Calculated properties

Compound & Space group & System & Functional & Result \\
\hline
CuAgSbO3 & Pc & at the lattice parameters of CuAgBiO3 & hybrid DFT (HSE06) & calculated direct gap Eg,dir 2.240 eV; hole effective mass (harmonic mean over directions) 1.924 mₑ \\
GaBNP & Cmm2 & - & HISS+SOC & calculated direct gap Eg,dir 2.406 eV \\
K2LiMoO3F3 & R3 & - & TASK & calculated direct gap Eg,dir 5.087 eV \\
TiNBr & R-3m & +1.5% biaxial strain in the (0001) plane, other dimensions held & DFT-LDA & calculated direct gap Eg,dir 1.145 eV \\
Sc3BiSeO5 & P21/m & - & hybrid DFT (HSE06) & calculated direct gap Eg,dir 3.036 eV \\
ZnInAsSe & R3m & - & DFT (r2SCAN) & calculated direct gap Eg,dir 0.610 eV \\
Ga2Al2NAs3 & P-4m2 & - & hybrid DFT (HSE06) & calculated direct gap Eg,dir 1.185 eV; median photon energy hν for optical transitions 5.291 eV \\
MgHg2ZnTe4 & P3m1 & - & r2SCAN0 & calculated direct gap Eg,dir 1.730 eV \\
Ba2ZrTiN4 & P4mm & - & hybrid DFT (HSE06) & calculated direct gap Eg,dir 1.956 eV \\
Ba2GeO4 & P21/c & at the lattice parameters of Sr2GeO4 & hybrid DFT (HSE06) & calculated direct gap Eg,dir 6.535 eV \\
ZrSnSe2S2 & P-4 & +1.6% isotropic strain within the (110) plane & GLLB-SC & calculated direct gap Eg,dir 2.269 eV \\
Ti3Si2GeN8 & Cm & P = 10 GPa & hybrid DFT (HSE06) & calculated direct gap Eg,dir 2.313 eV; hole effective mass (harmonic mean over directions) 0.766 mₑ \\